First-principles data

r2SCAN predicts that InAuZn3O5 [P3m1, no. 156] has a K0 of 147 GPa. r2SCAN+rVV10 predicts that Si3PCl [C2/m] has a K0 of 35 GPa. r2SCAN+rVV10 predicts that BiBa2 [I4/mmm, no. 139] has a K0 of 24 GPa. r2SCAN+U gives Ba3Fe6O20As4 [P-1, no. 2] a K0 of 33 GPa. PBEsol gives Mo4Be3ZnN8 [Cm, no. 8] a K0 of 283 GPa. LDA predicts that ordered In0.5Ga0.5Te [I4/mcm, no. 140] has a K0 of 33 GPa. r2SCAN+rVV10 predicts that Sc3Zr3Si2P4S24Cl [P1] has a K0 of 17 GPa. r2SCAN gives TiAcO3 [Pm-3m, no. 221] a K0 of 184 GPa. r2SCAN predicts that ReZrB4 [Cmmm, no. 65] has a K0 of 279 GPa. r2SCAN+U predicts that TaTiO4 [P2_1/c, no. 14] has a K0 of 175 GPa. r2SCAN+U+rVV10 gives Tc4MnCu2NaO12 [Immm, no. 71] a K0 of 233 GPa. r2SCAN predicts that SnCdBr6 [R-3, no. 148] has a K0 of 24 GPa. r2SCAN predicts that PbGa8As6Te [F-43m, no. 216] has a K0 of 60 GPa. r2SCAN predicts that Pd13Ni3Te2 [C2/m, no. 12] has a K0 of 154 GPa. r2SCAN predicts that WFe3P2 [Pmn21] has a K0 of 231 GPa. r2SCAN predicts that anti-Ruddlesden-Popper Ca4P2O has a K0 of 67 GPa. r2SCAN gives Fe9Hf2Ge4Si2 [R-3m, no. 166] a K0 of 155 GPa. r2SCAN predicts that parkerite (Bi2Ni3S2) has a K0 of 67 GPa. r2SCAN predicts that Mn3PdSi [P212121] has a K0 of 117 GPa. r2SCAN+U gives Mo2Mg7O10 [C2/m, no. 12] a K0 of 137 GPa. r2SCAN predicts that MnScO3 [R3m] has a K0 of 192 GPa. r2SCAN+rVV10 gives TaTlS3 [Pnma, no. 62] a K0 of 40 GPa. r2SCAN+U predicts that Fe3O4 [P2_1/m, no. 11] has a K0 of 171 GPa. In the lab, Fe3O4 (magnetite (spinel), Fd-3m) shows a bulk modulus of 183 GPa (298 K, K' fixed at 4.0). r2SCAN+rVV10 predicts that HfSe [P63/mmc] has a K0 of 129 GPa.